r2SCAN meta-GGA predicts that Sn at the Σ5 (310)[001] symmetric tilt grain boundary of Ir (fcc) (1.07 solutes per nm² of boundary) (remark: this method missed its lab check) has a solute segregation energy from its most stable site in bulk Ir to the most favourable segregation site (negative for exothermic segregation) of -1.11 eV.